First-principles data

Crystal; System; Method; Transition-state interatomic distance of the O–H bond broken in the reaction [Å]; Minimum possible magnitude of the imaginary frequency at the saddle point [1/cm]
bare W(110); "reaction OH* → O* + H* (ligand's decomposition on a metal; following H2O → OH* + H), 1.13 nm² cell"; r2SCAN+rVV10; 1.12; 849